First-principles data

r2SCAN shifted to the HSE06 gap run on Nb₃TaLi₄O₁₂ (space group R3) finished: direct-transition absorption onset at α = 1 × 10⁴ cm⁻¹ = 5.11 eV, calculated offset of the absorption onset above the band gap = 0.07 eV, direct-transition absorption onset at α = 10 × 10⁴ cm⁻¹ = 5.33 eV, absorption coefficient at 589 nm from direct transitions = 0.00 per μm, ideal solar conversion efficiency of a 0.5 micron thick PV cell without phonon-assisted absorption = 0.0 %
r2SCAN+U+rVV10 shifted to the HSE06 gap run on RhCrCl₆ (space group C2) finished: direct-transition absorption onset at α = 1 × 10⁴ cm⁻¹ = 3.46 eV, calculated offset of the absorption onset above the band gap = 0.13 eV, direct-transition absorption onset at α = 10 × 10⁴ cm⁻¹ = 3.62 eV, absorption coefficient at 589 nm from direct transitions = 0.00 per μm, ideal solar conversion efficiency of a 0.5 micron thick PV cell without phonon-assisted absorption = 1.4 %
r2SCAN+U shifted to the HSE06 gap run on CrAlNiO₄ (space group P4₁) finished: direct-transition absorption onset at α = 1 × 10⁴ cm⁻¹ = 4.01 eV, calculated offset of the absorption onset above the band gap = 0.09 eV, direct-transition absorption onset at α = 10 × 10⁴ cm⁻¹ = 4.34 eV, absorption coefficient at 589 nm from direct transitions = 0.00 per μm, ideal solar conversion efficiency of a 0.5 micron thick PV cell without phonon-assisted absorption = 0.0 %
r2SCAN shifted to the HSE06 gap run on Cu11V6O26 (space group P-1) finished: direct-transition absorption onset at α = 1 × 10⁴ cm⁻¹ = 3.21 eV, calculated offset of the absorption onset above the band gap = 0.03 eV, direct-transition absorption onset at α = 10 × 10⁴ cm⁻¹ = 3.27 eV, absorption coefficient at 589 nm from direct transitions = 0.00 per μm, ideal solar conversion efficiency of a 0.5 micron thick PV cell without phonon-assisted absorption = 2.7 %
r2SCAN shifted to the HSE06 gap run on Ca₃SiO₄Br₂ (space group P1̄) finished: direct-transition absorption onset at α = 1 × 10⁴ cm⁻¹ = 6.00 eV, calculated offset of the absorption onset above the band gap = 0.24 eV, direct-transition absorption onset at α = 10 × 10⁴ cm⁻¹ = 6.68 eV, absorption coefficient at 589 nm from direct transitions = 0.00 per μm, ideal solar conversion efficiency of a 0.5 micron thick PV cell without phonon-assisted absorption = 0.0 %
r2SCAN+rVV10 shifted to the HSE06 gap run on AlAsS₄ (space group P222) finished: direct-transition absorption onset at α = 1 × 10⁴ cm⁻¹ = 3.21 eV, calculated offset of the absorption onset above the band gap = 0.24 eV, direct-transition absorption onset at α = 10 × 10⁴ cm⁻¹ = 3.71 eV, absorption coefficient at 589 nm from direct transitions = 0.00 per μm, ideal solar conversion efficiency of a 0.5 micron thick PV cell without phonon-assisted absorption = 2.6 %
r2SCAN shifted to the HSE06 gap run on Rb2NpF6 (space group P-31m) finished: direct-transition absorption onset at α = 1 × 10⁴ cm⁻¹ = 7.96 eV, calculated offset of the absorption onset above the band gap = 3.75 eV, direct-transition absorption onset at α = 10 × 10⁴ cm⁻¹ = 8.06 eV, absorption coefficient at 589 nm from direct transitions = 0.00 per μm, ideal solar conversion efficiency of a 0.5 micron thick PV cell without phonon-assisted absorption = 0.0 %
r2SCAN+rVV10 shifted to the HSE06 gap run on C₁₂H₁₄CdCl₄N₂ (space group P2₁/c) finished: direct-transition absorption onset at α = 1 × 10⁴ cm⁻¹ = 4.33 eV, calculated offset of the absorption onset above the band gap = 0.00 eV, direct-transition absorption onset at α = 10 × 10⁴ cm⁻¹ = 4.33 eV, absorption coefficient at 589 nm from direct transitions = 0.00 per μm, ideal solar conversion efficiency of a 0.5 micron thick PV cell without phonon-assisted absorption = 0.0 %
r2SCAN+U shifted to the HSE06 gap run on NiLiRb₅Si₂O₈ (space group C2/c) finished: direct-transition absorption onset at α = 1 × 10⁴ cm⁻¹ = 5.38 eV, calculated offset of the absorption onset above the band gap = 0.86 eV, direct-transition absorption onset at α = 10 × 10⁴ cm⁻¹ = 6.06 eV, absorption coefficient at 589 nm from direct transitions = 0.00 per μm, ideal solar conversion efficiency of a 0.5 micron thick PV cell without phonon-assisted absorption = 0.0 %
r2SCAN+U shifted to the HSE06 gap run on FeOF (space group Pmc21) finished: direct-transition absorption onset at α = 1 × 10⁴ cm⁻¹ = 3.93 eV, calculated offset of the absorption onset above the band gap = 0.17 eV, direct-transition absorption onset at α = 10 × 10⁴ cm⁻¹ = 4.04 eV, absorption coefficient at 589 nm from direct transitions = 0.00 per μm, ideal solar conversion efficiency of a 0.5 micron thick PV cell without phonon-assisted absorption = 0.1 %
r2SCAN+U shifted to the HSE06 gap run on CoTlSbF₆ (space group P3) finished: direct-transition absorption onset at α = 1 × 10⁴ cm⁻¹ = 4.84 eV, calculated offset of the absorption onset above the band gap = 0.03 eV, direct-transition absorption onset at α = 10 × 10⁴ cm⁻¹ = 5.73 eV, absorption coefficient at 589 nm from direct transitions = 0.00 per μm, ideal solar conversion efficiency of a 0.5 micron thick PV cell without phonon-assisted absorption = 0.0 %
r2SCAN shifted to the HSE06 gap + spin-orbit coupling run on TlY(SO4)2 (space group C2/m) finished: direct-transition absorption onset at α = 1 × 10⁴ cm⁻¹ = 6.49 eV, calculated offset of the absorption onset above the band gap = 0.09 eV, direct-transition absorption onset at α = 10 × 10⁴ cm⁻¹ = 6.58 eV, absorption coefficient at 589 nm from direct transitions = 0.00 per μm, ideal solar conversion efficiency of a 0.5 micron thick PV cell without phonon-assisted absorption = 0.0 %
r2SCAN+rVV10 shifted to the HSE06 gap run on NaSbBr₄ (space group C2) finished: direct-transition absorption onset at α = 1 × 10⁴ cm⁻¹ = 3.10 eV, calculated offset of the absorption onset above the band gap = 0.21 eV, direct-transition absorption onset at α = 10 × 10⁴ cm⁻¹ = 3.71 eV, absorption coefficient at 589 nm from direct transitions = 0.00 per μm, ideal solar conversion efficiency of a 0.5 micron thick PV cell without phonon-assisted absorption = 3.2 %
r2SCAN+rVV10 shifted to the HSE06 gap run on C₁₄H₁₄ClN₃O (space group P1̄) finished: direct-transition absorption onset at α = 1 × 10⁴ cm⁻¹ = 4.61 eV, calculated offset of the absorption onset above the band gap = 0.13 eV, direct-transition absorption onset at α = 10 × 10⁴ cm⁻¹ = 4.72 eV, absorption coefficient at 589 nm from direct transitions = 0.00 per μm, ideal solar conversion efficiency of a 0.5 micron thick PV cell without phonon-assisted absorption = 0.0 %
r2SCAN shifted to the HSE06 gap run on LiKSi₂O₅ (space group P2₁) finished: direct-transition absorption onset at α = 1 × 10⁴ cm⁻¹ = 6.94 eV, calculated offset of the absorption onset above the band gap = 0.30 eV, direct-transition absorption onset at α = 10 × 10⁴ cm⁻¹ = 8.51 eV, absorption coefficient at 589 nm from direct transitions = 0.00 per μm, ideal solar conversion efficiency of a 0.5 micron thick PV cell without phonon-assisted absorption = 0.0 %
r2SCAN shifted to the HSE06 gap run on TbCu(SO4)(OH)3 (space group Pnma) (remark: 4f levels left out) finished: direct-transition absorption onset at α = 1 × 10⁴ cm⁻¹ = 4.85 eV, calculated offset of the absorption onset above the band gap = 0.70 eV, direct-transition absorption onset at α = 10 × 10⁴ cm⁻¹ = 5.54 eV, absorption coefficient at 589 nm from direct transitions = 0.00 per μm, ideal solar conversion efficiency of a 0.5 micron thick PV cell without phonon-assisted absorption = 0.0 %